First-principles data

formula, symmetry, case, method, remark, result
Mg at the Σ13 (510)[001] symmetric tilt grain boundary in fcc Cu, -, one solute atom per 0.98 nm², r²SCAN, only its sign was checked against measurements, "Rice-Wang strengthening energy per solute atom (positive = strengthening, negative = embrittling), solute in its most stable site on either fracture surface 0.11 eV; change in work of separation per unit area (solute at its most stable site on either fracture surface) 0.02 J m-2"
gaseous C6F6, -, name: hexafluorobenzene, ωB97M-V//ωB97X-D3(BJ), not checked against measurements, anion vertical detachment energy 1.46 eV
wurtzite-phase Al0.67Sc0.33N(0001) layer between two aluminum (111) contacts held at the same potential, -, "8 cation planes thick, ordered alloy with zigzag chains of the rarer cation, fcc Al strained to fit the film, abrupt single-domain model, with 1/3 N removed for each outermost cation at its top interface, polarized away from the top interface, planes counted from the interface that the polarization points away from", r²SCAN+rVV10, not checked against measurements, Bader charge averaged over the cations in cation plane 1 1.74 e; Bader charge averaged over the cations in cation plane 2 2.21 e; Bader charge averaged over the cations in cation plane 3 2.23 e; Bader charge averaged over the cations in cation plane 4 2.23 e; Bader charge averaged over the cations in cation plane 5 2.23 e; Bader charge averaged over the cations in cation plane 6 2.23 e
alpha-quartz SiO2, P3221, "B on Si's site, charge -1, atom: O with 1 B at 1.47 Å and 1 Si at 1.58 Å, 1.5 Å from the defect", HSE06 ΔSCF on r²SCAN geometries, such values missed their lab check, binding-energy shift of the O 1s photoemission peak from its position in the defect-free material -2.15 eV
amorphous SiBCN network in which 8% of the atoms are hydrogen (simulation cell Si28B24N54C8H10), -, "one H2O molecule, at one cell's bottleneck, in a ring of 4 Si, 5 B and 9 N atoms, centred 1.78 Å from the nearest atom of the undisturbed glass, closest contact O to H 1.86 Å, at the transition state", r²SCAN+rVV10, "the glass is a bond-switching model; for the intact gas, which may also react with the glass; a lower path may be missing", "ω_harm of the guest (7th highest mode, fixed host) 290 1/cm; ω_harm of the guest (8th highest mode, fixed host) 140 1/cm"
a-TiO2 with a surface OH coverage of 4.1 per nm², -, "reaction [C2H5O]* + MoO2Cl2 → Cl* + [C2H5O]MoO2Cl at a full inhibitor layer of ethanol (bound by EtOH + OH* → C2H5O* + H2O; 4.1 per nm²), 1.46 nm² cell, gas at 10 Pa", transition-state theory on rev-vdW-DF2//r²SCAN+rVV10, not checked against measurements; in the adsorbed product the ligand only bridges to the surface; no saddle was found; one patch of a glass that a learned potential made; the products lie above the transition state; with estimated vibrations, "log10 of the net turnover frequency in s⁻¹ at 250 °C, neglecting competing reactions 4.2; log10 of the net turnover frequency in s⁻¹ at 400 °C, neglecting competing reactions 4.1; log10 of the net turnover frequency in s⁻¹ at 550 °C, neglecting competing reactions 3.8"
amorphous In-Ga-Zn oxide (In:Ga:Zn = 3:2:1), -, "Zn atom (bonded to 5 O; 3.65 Å from the defect) at an O vacancy holding one H (charge +1; as H on metal; the missing O was bonded to 3 In and 1 Ga; nearest metals Ga at 2.1 Å, In at 2.2 Å, In at 2.3 Å, In at 2.6 Å and Zn at 3.6 Å)", r²SCAN, such values missed their lab check; a learned potential made the glass, zinc-67 quadrupolar coupling C_Q 24.7 MHz; EFG tensor asymmetry 0.31
the gas-phase dissociative electron attachment e⁻ + Ru(O2CH) → Ru⁻ + O2CH, -, -, B2GP-PLYP-D3(BJ)//ωB97X-D3(BJ), not checked against measurements; an atom's spin-orbit lowering may be too small, thermochemical onset at 0 K 3.03 eV
Pt(CH3)2 adsorbed on the Pt (111) facet, -, -, RPBE//rev-vdW-DF2, the same calculation in rev-vdW-DF2 missed its lab check, "reaction energy of formation from solid platinum, gaseous CH4 and gaseous H2 1.83 eV"
gaseous Y(NH2)2, -, name: diamidoyttrium, ωB97M-V//ωB97X-D3(BJ), -, Y 5s character of the added electron's orbital in the geometry-optimised anion 68 %; Y 4d character of the added electron's orbital in the geometry-optimised anion 9 %; excess-electron orbital weight outside the occupied free-atom shells (relaxed anion) 19 %; rms radius of the anion orbital holding the extra electron after geometry relaxation 2.9 Å
CH3CH2C adsorbed on Al-terminated RuAl(100), -, -, r²SCAN+rVV10//rev-vdW-DF2, the same calculation in rev-vdW-DF2 missed its lab check, "E_f (vs. CH4(g), H2(g)) 3.68 eV"
amorphous In-Ga-Zn oxide (In:Ga:Zn = 3:1:1), -, "In atom (bonded to 5 O at 2.10 to 2.20 Å), defect-free, quenched sample 2", LAK on r²SCAN geometries, "such values missed their lab check, which had only other elements; a learned potential made the glass", C_Q(¹¹⁵In) -213 MHz
Al, Fm-3m, "Zr on Al's site at the coherent twin boundary on (111), relative to its site in the bulk", r²SCAN (VASP), not checked against measurements; the reference site may not be converged, "site energy at 0.0 Å from the fault center (hexagonal stacking) -0.057 eV; site energy ΔE in a cubic (ABC) stacking environment, 2.3 Å from the central plane of the planar defect -0.029 eV; site energy ΔE in a cubic (ABC) stacking environment, 4.6 Å from the central plane of the planar defect 0.081 eV; site energy ΔE in a cubic (ABC) stacking environment, 6.9 Å from the central plane of the planar defect 0.072 eV"
amorphous InGaZnO4 (a-InGaZnO4), -, hydroxyl's O at interstitial H (charge +1), HSE06 ΔSCF on r²SCAN geometries, "a learned potential made the glass; without the cell's charged background, about 0.2 eV higher per unit of positive charge; some sites aren't minima in HSE06; some sites include a lasting rearrangement of the glass", "O 1s XPS binding energy shift from the oxygen average of the defect-free film, mean of the 4 sites coordinated to 2 In and 1 Zn 1.36 eV; mean shift in O 1s core-electron binding energy (ΔCEBE) across the 3 sites whose first coordination shell is 3 In, measured from the O average in the defect-free film 1.60 eV; O 1s XPS binding energy shift from the oxygen average of the defect-free film, mean of the 8 sites coordinated to 1 In and 1 Ga 1.23 eV; mean O 1s core-level binding-energy shift over the 8 sites bonded to 1 In, 1 Ga and 1 Zn (relative to the O mean in the defect-free film) 1.61 eV; O 1s XPS binding energy shift from the oxygen average of the defect-free film, mean of the 4 sites coordinated to 1 In and 1 Zn 1.04 eV; O 1s XPS binding energy shift from the oxygen average of the defect-free film, mean of the 11 sites coordinated to 1 In and 2 Zn 1.35 eV"
the reaction Si2Cl6* → 2 SiCl3* on Si-terminated NbSi2(10-12) precovered with 3.9 CH3O per nm², -, 1.53 nm² cell, rev-vdW-DF2, "this method missed its lab check on clean surfaces' barriers; the surface itself rearranges; the layer rearranges into a higher form than its reference, and a lower one may exist; only an estimate, as no saddle converged", "E_a,app (from the gas-phase reactant) 0.04 eV"
"HfO2 in the polar orthorhombic Pca2₁ phase with Y on 6.25% of the cation sublattice, layered by filling adjacent cation planes ⊥ b in turn, and charge-compensating vacancies on 1.56% of O sites", -, "stress-free, Hf30Y2O63 cell, lowest unconstrained path found for polarization reversal in 32 formula units", r²SCAN, not checked against measurements, polarization reversal barrier 54.1 meV per formula unit
cuprite Cu2O, -, cobalt atom occupying a copper lattice site (CoCu), HSE, this method missed its lab check, highest stable charge q 1 e; lowest value of q among the stable charge states 0.00 e
antipolar Pbca phase of Hf0.5Zr0.5O2 with Mg substituted on 9.38% of the cation sites and 4.69% of the O sites vacant for charge compensation, -, "stress-free, one quasi-random Zr15Hf14Mg3O61 cell", r²SCAN+rVV10, -, effective coordination number of oxygen 3.4; mean bond length around O 2.131 Å
formation of GeCl and SiH3Cl from GeCl2 and SiH3 via gas-phase abstraction, -, -, ωB97M-V//ωB97X-D3(BJ), -, "κ_Eckart (highest TS, 100 °C) 1; κ_Eckart (highest TS, 200 °C) 1; κ_Eckart (highest TS, 300 °C) 1; κ_Eckart (highest TS, 400 °C) 1"
bare AlN(10-10), -, "surface Al atom (bonded to 3 N, and to O of the adsorbate; 0.1 Å above the adsorbate-free surface's top heavy atom) beside the adsorbed product of the step MoO2Cl2 → MoO2Cl* + Cl*, coverage 1.08 per nm²", HSE06 ΔSCF on r²SCAN+rVV10 geometries, "its lab check passed, but had no case like this; its calibration, in a metal, may not carry over; the product may have lower forms", BE(Al 2p3/2) relative to E_vac of the surface prior to adsorption (single-line experimental calibration) 78.25 eV
H_O (one H on an O site) in amorphous In-Sn-Zn oxide with In:Sn:Zn = 3:1:2, -, mean over sites, r²SCAN, "a learned potential made the glass; not checked against measurements; leaves out levels buried in the valence band, so may be too shallow; some of its traps are shallow in r2SCAN, and may ionise in a larger cell", "filled Kohn-Sham defect level relative to the conduction band minimum, charge -1 0.06 eV"
RhSi, Pnma, "(101) surface, outer planes as cut: Si/Si/Rh2/Rh2 at depths of 0.0/0.5/0.7/2.4 Å, axes: 5.6 × 3.1 × 6.4 Å", optB88-vdW//rev-vdW-DF2, not checked against measurements, surface energy 1.87 J m-2
an isolated pair of neutral Ne and Cs atoms, -, lowest electronic state found, scalar-relativistic r²SCAN, -, energy of the next electron configuration found above the lowest at 0.4 Å separation 0.22 eV; energy of the next electron configuration found above the lowest at 0.45 Å separation 0.71 eV; energy of the next electron configuration found above the lowest at 0.5 Å separation 0.03 eV; energy of the next electron configuration found above the lowest at 0.6 Å separation 0.01 eV; energy of the next electron configuration found above the lowest at 0.7 Å separation 0.81 eV; energy of the next electron configuration found above the lowest at 0.8 Å separation 0.66 eV
alpha-GaN, -, "ruthenium atom occupying a gallium lattice site (RuGa), net spin 3 μB at charge 0 and 4 μB at charge -1, in a metastable form at charge 0", DD-r²SCAN, "a lower electronic state was found; the spin is unsure; the carrier changes its orbital on the way; such barriers missed their lab check, and real ones can be far lower", "Marcus barrier height for electron trapping at the defect with charge 0 0.03 eV; nonradiative hole capture barrier in the Marcus approximation, charge state -1 before capture 1.08 eV"